DFT results

Calculations on Ga2InPtLa (P4/nmm) with r²SCAN yield a La 5d projected DOS at the Fermi level (states/eV per La atom) of 0.61, a La 4f projected DOS at the Fermi level (states/eV per La atom) of 0.087, a Pt 5d projected DOS at the Fermi level (states/eV per Pt atom) of 0.19, an In 5s projected DOS at the Fermi level (states/eV per In atom) of 0.081, an In 5p projected DOS at the Fermi level (states/eV per In atom) of 0.18 and a Ga 4s projected DOS at the Fermi level (states/eV per Ga atom) of 0.046.

Calculations on MnTiSi2 (Pbam) with r²SCAN yield an average Bader charge of Ti of 1.37 e, an average Bader charge of Mn of -0.13 e and an average Bader charge of Si of -0.62 e.